Computed values

Within r2SCAN meta-GGA, a missing Ni atom in amorphous Ni55W45 (arithmetic mean over sites) (remark: not checked against measurements; a learned potential made the glass; sites were chosen for an easy hop of the host's atom) is found to have a barrier for a neighbouring Ni atom to hop in of 0.80 eV.